Simulation summary

polar orthorhombic (Pca21) ZrO2 with Er on 6.25% of the cation sites and compensating vacancies on 1.56% of the O sites, (111) film at 0% biaxial strain, one quasi-random Zr30Er2O63 cell, uniform polarization reversal through the tetragonal structure by r2SCAN+rVV10 -> mean anion displacement relative to the cations 0.532 Å, average dynamical charge per anion along the switching path -1.97 e